DFT results

| Compound | Symmetry | System | measured | Functional | Remark | Result |
|---|---|---|---|---|---|---|
| Zr14NbAg2Hg2Sn(201) slab | P42/m | - | - | r²SCAN+rVV10 | - | specific surface energy 2.09 J/m^2 |
| CuAl3O6 | R3 | - | - | r2SCAN | - | highest magnetic moment on any atom 0.98 μ_B; magnetization 0.00 T; energy by which FM order is favored over the best competing order -30 meV per magnetic atom |
| NaCa2ScSb2N6 | C2/m | - | - | HSE06 | - | theoretical direct band gap 2.98 eV; theoretical band-gap energy (incl. SOC) 2.98 eV |
| BaMo6O12 | R-3 | - | - | HSE06 | - | theoretical energy band gap 2.36 eV |
| TaFeSn(311) slab | F-43m | - | - | r2SCAN | - | specific surface energy 1.96 J/m^2 |
| La3Bi2Ga3O12 | P1 | - | - | DD-r²SCANH with spin-orbit coupling | - | theoretical energy band gap 3.67 eV |
| Zn2Al2Se5 | P21 | As replacing Se | - | the study of a defect (r²SCAN, along one configuration coordinate) | - | room-temperature spectral width of the acceptor emission 0.37 eV; Huang-Rhys factor of the defect 17.3 |
| Sr4Bi2ScInO12 | P-1 | (001) surface, against: water | - | band alignment in G0W0 (on r²SCAN's bands) | from the mean of two faces 1.7 eV apart; about 1.5 eV less on a face of like energy; a learned potential puts a cut that couldn't be used 0.10 J/m² lower | G₀W₀ band-edge margin for HER at pH 7 0.95 eV; lower of the G0W0 driving forces for HER and OER on the most stable facet at pH 7 0.95 eV |
| AgBe2GaTe4 | I-42m | - | - | HSE06+D3 | - | ΔHf -0.34 eV/atom |
| chalcopyrite ZnSiP2 | I-42d | - | formation enthalpy = -123.9 kJ/mol | r2SCAN | - | ΔHf -0.40 eV/atom |
| CsLa3SnTe3 | Pmmn | - | - | r²SCAN+rVV10 | - | crystal density 5.62 g/cm^3; decomposition energy ΔEd (compound minus competing phases) 18 meV atom⁻¹; cohesive energy per atom 4.64 eV/atom |
| Ba24Rh(BO3)8P7(01-12) slab | P-3m1 | - | - | r2SCAN | - | specific surface energy 0.70 J/m^2 |